formula; functional; nearest surface Si distance from adsorbate Nb [Å]; shortest adsorbate-surface Nb-Nb bond length [Å]; nearest surface Si distance from adsorbate N [Å]; maximum Nb-N bond length within the adsorbate [Å]; maximum C-N bond length within the adsorbate [Å]
Nb(N(CH3)2)3* on Si-terminated NbSi2(10-12); rev-vdW-DF2; 2.54; 3.22; 1.82; 2.58; 1.48